Calculated properties

## orthorhombic NiIrSi in Pnma
PBEsol results
density: 12.79 g/cm³
energy above competing phases: 15 meV/atom
states at Fermi level: 0.70 per eV per atom